Calculated properties

According to LAK on r²SCAN geometries, an O atom (bonded to 1 In, 1 Ga and 1 Zn; 3.69 Å from the defect) at interstitial H (charge +1; as a hydroxyl; nearest metals Zn at 2.3 Å, Zn at 2.4 Å, Zn at 2.5 Å, In at 2.5 Å and In at 2.7 Å) in amorphous InGaZnO4 (remark: such values missed their lab check; a learned potential made the glass) has a ¹⁷O QCC (C_Q) of 4.15 MHz.

According to transition-state theory on optB88-vdW//r²SCAN+rVV10, the reaction Ru(EtCp)2 → C14H17Ru* + H* (by C-H scission; Ru(EtCp)2 = bis(ethylcyclopentadienyl)ruthenium) at a full inhibitor layer of methanethiol (bound by MeSH → CH3S* + ½ H2; 6.3 per nm²), less one molecule per cell, on bare Ru(0001) (1.57 nm² cell, gas at 10 Pa) (remark: not checked against measurements; assumes that the H is carried off; with estimated vibrations) has a log10 of the net rate per site in s⁻¹ at 150 °C, ignoring competing reactions of -3.9, a log10 of the net rate per site in s⁻¹ at 250 °C, ignoring competing reactions of -3.5 and a log10 of the net rate per site in s⁻¹ at 350 °C, ignoring competing reactions of -3.1.

According to rev-vdW-DF2, an adsorbed layer of hydrogen atoms on ScSi(010) (Sc/Si-terminated, unit cell with c < a < b) (in-plane cell area 1.16 nm²) has a work function at an adsorbate density of 0.9 nm⁻² of 3.10 eV, an adsorbate Bader charge, averaged over the adlayer, at 0.9 adsorbates/nm² of -0.63 e, a work function at an adsorbate density of 2.6 nm⁻² of 3.46 eV, an adsorbate Bader charge, averaged over the adlayer, at 2.6 adsorbates/nm² of -0.62 e, a work function at an adsorbate density of 5.2 nm⁻² of 3.98 eV and an adsorbate Bader charge, averaged over the adlayer, at 5.2 adsorbates/nm² of -0.60 e.

At the DFT (r2SCAN) level, B on Si's site next to a vacancy of C in 4H-SiC [P63mc] (in its lowest form at each charge) (remark: not checked against measurements) shows a lowest principal value of the defect elastic dipole, q = +1, Fermi energy at the valence-band maximum (expansion positive) of -13.4 eV, an elastic dipole tensor, middle principal component, q = +1, EF at VBM, positive if the defect expands the lattice of -13.4 eV and a P_max(q = +1, EF = E_VBM), largest eigenvalue of the elastic dipole tensor (positive = expansion) of 0.0 eV.

According to rev-vdW-DF2, an adatom of Ni on free-standing monolayer 2H-MoSe2 (remark: such values missed their lab check) has a donor level (+/0) above Ev of -0.25 eV, a donor ionization energy (+/0) of 1.74 eV and a vacuum-aligned ε(+1/0) of -5.78 eV.

According to PBEsol ΔSCF on r²SCAN+rVV10 geometries, a C atom (in C6H5CoO; bonded to H, 2 C and Co; one of 5 alike) of the adsorbed product of the step CoCp(CO)2 → Co(C5H5)(CO)* + CO* on bare Rh(111) (coverage 1.01 per nm²) (remark: its lab check passed, but had no case like this; the product may have lower forms; a charge-transfer final state, so the main line may lie higher) has a BE(C 1s) relative to the Fermi edge with single-line experimental calibration of 284.31 eV.

According to r²SCAN+rVV10, the reaction HfBr3* + F* + SiBr4(g) → HfBr4* + SiFBr3(g) at a top Hf atom (originally bonded to already come out onto the surface, 6.3 Å from its site, and has 6 F) on fluorinated monoclinic HfO2(-111), with 18.3 F per nm² (in a rebuilt form of the surface, 1.31 nm² cell) (remark: not checked against measurements; a state may be metastable; the surface has many rebuilt forms, and lower ones may exist; the surface is metastable, as it has a lower form) has a ΔE_uptake of the ligand of 0.01 eV.

According to scalar-relativistic r²SCAN, an isolated Ge⁰–Os⁰ atom pair (lowest-lying electronic state obtained) has a HOMO level at 0.8 Å separation of -4.90 eV, a HOMO level at 0.9 Å separation of -4.90 eV, a HOMO level at 1 Å separation of -4.90 eV, a HOMO level at 1.1 Å separation of -4.86 eV, a HOMO level at 1.2 Å separation of -4.71 eV and a HOMO level at 1.3 Å separation of -4.58 eV.

At the hybrid DFT (HSE06) level, wurtzite-structure AlN containing 16.7 at.% gallium and 16.7 at.% lanthanum relative to total cations (zero pressure, one Al32Ga8La8N48 SQS) (remark: this method missed its lab check) shows a calculated energy band gap (counting any defect levels) of 3.34 eV.

According to r²SCAN+rVV10, structurally rearranged fluorine-bearing amorphous HfO2 with 5.0 oxygen atoms per square nanometer each replaced by 2 F (surface area of 1.20 nm² per cell) (remark: a rebuilt layer, which a real surface needn't reach; from a provisional projection; one patch of a glass that a learned potential made) has an arithmetic mean of the F-Hf ICOHP over added F atoms bonded to 2 Hf of -4.09 eV and a mean fluorine–hafnium bond order (ICOBI) for added fluorine bound to 2 Hf of 0.41.

At the HSE06 on r²SCAN geometries level, a Zn atom (bonded to 4 O; 2.50 Å from the defect) at interstitial H (charge +1; as a hydroxyl; nearest metals Ga at 2.5 Å, Zn at 2.5 Å, Zn at 2.5 Å, Zn at 2.6 Å and Zn at 2.9 Å) in amorphous In-Ga-Zn oxide (In:Ga:Zn = 1:1:4) (remark: such values missed their lab check; a learned potential made the glass) shows a ⁶⁷Zn quadrupolar coupling constant C_Q of -16.6 MHz.

At the LAK on r²SCAN geometries level, La-substituted In2O3 (Ia-3, 3.12% of In atoms replaced, dopant density 9.5×10²⁰ cm⁻³) (periodic supercell, dopant charge state q = 0, site next to 6 O, undoped r2SCAN cell parameters, site point group 2, SOC not included) (remark: the same calculation in HSE06 missed its lab check; another form is close in energy, and other methods may prefer it) shows a calculated change in Eg with doping (host-like valence edge to host-like conduction edge) of 0.136 eV.

At the RPBE ΔSCF on r²SCAN+rVV10 geometries level, a C atom (in C6H16NSi; bonded to H, N and 2 C; one of 2 alike) of reacted SiH3(NiPr2) (split into C6H16NSi (on Mo) and H (on Mo)) on bare Mo(110) surface (surface concentration Γ = 0.89 nm⁻²) (remark: its lab check passed, but had no case like this; other products may be lower; the hole is probably overscreened in this small cell; a charge-transfer final state, so the main line may lie higher) shows a BE(C 1s) relative to the Fermi edge with single-line experimental calibration of 286.04 eV.

According to rev-vdW-DF2, Sc(CH3)I2 on Al/Sc-terminated Al3Sc(111) has a shortest interfacial Sc–Al bond, adsorbate Sc to surface Al of 2.81 Å, a shortest adsorbate-surface Sc-Sc bond length of 3.47 Å, a shortest interfacial C–Sc bond, adsorbate C to surface Sc of 2.51 Å, a shortest interfacial I–Sc bond, adsorbate I to surface Sc of 2.97 Å, an intra-adsorbate Sc–C bond length of 2.25 Å and an intra-adsorbate C–H bond length of 1.11 Å.

According to r²SCAN on r²SCAN+rVV10 geometries, zirconium substituted on the hafnium site at the 180° domain wall on (100) in ferroelectric Pca2_1 HfO2 (tetragonal order parameter of equal sign on both sides, polar layers in registry, charge q = 0, defect at (0.5, 0, 0.5) referred to the nonpolar parent cell, 51 Å² of wall per defect, wall moves by O shifting within its tetrahedral cation cage) (remark: not checked against measurements; depends on the cell's width) has an Eb of the pristine domain wall (same wall area) of 0.321 eV.

At the detailed balance with unit sticking on r²SCAN+rVV10//rev-vdW-DF2 level, Al(CH2CHCH2)(C2H5)2 adsorbed on Al/Ir-terminated IrAl(110) (remark: the same calculation in rev-vdW-DF2 missed its lab check on binding energies) shows a log10 of the desorption rate constant in s⁻¹ at 200 °C of -15.1, a log10 of the desorption rate constant in s⁻¹ at 300 °C of -9.0 and a log10 of the desorption rate constant in s⁻¹ at 400 °C of -4.6.